First-principles data

With MEAM (force field), we obtain for VPd (P4/mmm) a lowest optical phonon at the zone centre (negative if imaginary) of 196.1 cm⁻¹.
With PBEsol, we obtain for Ti3Se (Cmcm) a lowest optical phonon at the zone centre (negative if imaginary) of 97.25 cm⁻¹.
With MACE-MPA-0 (machine-learned potential), we obtain for Ir3Zn (P-6m2) a lowest optical phonon at the zone centre (negative if imaginary) of 64.53 cm⁻¹.
Calculations on Au2Cu3In (P-62m) with PBEsol yield a lowest optical phonon at the zone centre (negative if imaginary) of 75.77 cm⁻¹.
With PET-OMat-S (machine-learned potential), we obtain for MgYSc4 (P4/mmm) a lowest optical phonon at the zone centre (negative if imaginary) of 77.86 cm⁻¹.
Calculations on Fe2Pd3Ni (C2/m) with PBEsol yield a lowest optical phonon at the zone centre (negative if imaginary) of 108.9 cm⁻¹.
With PET-MAD-S 1.6+D3(BJ) (machine-learned potential), we obtain for MgCd2STe2 (P3m1) a lowest optical phonon at the zone centre (negative if imaginary) of 29.62 cm⁻¹.
With PET-OMat-S (machine-learned potential), we obtain for Sc5RhAu4 (P4/mmm) a lowest optical phonon at the zone centre (negative if imaginary) of 37.78 cm⁻¹.
With PBEsol, we obtain for CaFeIrP2 (I-4m2) a lowest optical phonon at the zone centre (negative if imaginary) of 144.9 cm⁻¹.
With PBEsol, we obtain for Zr2TiN (P6_3/mmc) a lowest optical phonon at the zone centre (negative if imaginary) of 49.83 cm⁻¹.
With MACE-MPA-0 (machine-learned potential), we obtain for BaFeSi3 (I4mm) a lowest optical phonon at the zone centre (negative if imaginary) of 153.5 cm⁻¹.
Calculations on YScAgCu (P4mm) with PET-OMat-S (machine-learned potential) yield a lowest optical phonon at the zone centre (negative if imaginary) of 94.31 cm⁻¹.
Calculations on Au4Ag3Sn2 (C2/m) with PBEsol yield a lowest optical phonon at the zone centre (negative if imaginary) of 40.19 cm⁻¹.
With PET-OMat-S (machine-learned potential), we obtain for TaNbMoMn (P4mm) a lowest optical phonon at the zone centre (negative if imaginary) of 102.5 cm⁻¹.
With WC, we obtain for Ca2MgS3 (Immm) a lowest optical phonon at the zone centre (negative if imaginary) of 142.5 cm⁻¹.
Calculations on MgAu2AgAl2 (P-3m1) with EAM (force field) yield a lowest optical phonon at the zone centre (negative if imaginary) of 43.49 cm⁻¹.
With PBEsol, we obtain for RhCu2In (I-4m2) a lowest optical phonon at the zone centre (negative if imaginary) of 142.6 cm⁻¹.
With PET-OMAD-S (machine-learned potential), we obtain for Sc3Zn4Al2 (C2/m) a lowest optical phonon at the zone centre (negative if imaginary) of 64.39 cm⁻¹.
With PBEsol, we obtain for Sc3AgIn2 (P4/mmm) a lowest optical phonon at the zone centre (negative if imaginary) of 77.65 cm⁻¹.
With PBEsol, we obtain for CrTiZrN3 (I4mm) a lowest optical phonon at the zone centre (negative if imaginary) of 161.1 cm⁻¹.
With PET-OMAD-S (machine-learned potential), we obtain for Au2CuSn4 (C2/m) a lowest optical phonon at the zone centre (negative if imaginary) of 31.35 cm⁻¹.
With PET-OMAD-S (machine-learned potential), we obtain for Ba6Au2Al (Fmmm) a lowest optical phonon at the zone centre (negative if imaginary) of 36.67 cm⁻¹.
With MACE-MPA-0 (machine-learned potential), we obtain for SrCoNiP2 (I-4m2) a lowest optical phonon at the zone centre (negative if imaginary) of 104.8 cm⁻¹.
With PBEsol, we obtain for Pt2PdCu3 (P4/mmm) a lowest optical phonon at the zone centre (negative if imaginary) of 65.96 cm⁻¹.
With PET-OMat-S (machine-learned potential), we obtain for Ti2CoCu (Fm-3m) a lowest optical phonon at the zone centre (negative if imaginary) of 89.52 cm⁻¹.
With PET-OMAD-S (machine-learned potential), we obtain for Cd3Hg2SeTe4 (R3m) a lowest optical phonon at the zone centre (negative if imaginary) of 15.98 cm⁻¹.
With PBEsol, we obtain for Y2Mo2Ge2C (C2/m) a lowest optical phonon at the zone centre (negative if imaginary) of 122.9 cm⁻¹.
Calculations on Nb2WMo (F-43m) with PBEsol yield a lowest optical phonon at the zone centre (negative if imaginary) of 181.4 cm⁻¹.
With PET-OMat-S (machine-learned potential), we obtain for Co2AgCu (R3m) a lowest optical phonon at the zone centre (negative if imaginary) of 60.16 cm⁻¹.
Calculations on InBN2 (I-42d) with PBEsol yield a lowest optical phonon at the zone centre (negative if imaginary) of 180.1 cm⁻¹.
Calculations on RuIr2Co (P4/mmm) with MACE-MPA-0 (machine-learned potential) yield a lowest optical phonon at the zone centre (negative if imaginary) of 104.6 cm⁻¹.
With PBEsol, we obtain for Y5GeTe4 (I4/m) a lowest optical phonon at the zone centre (negative if imaginary) of 53.65 cm⁻¹.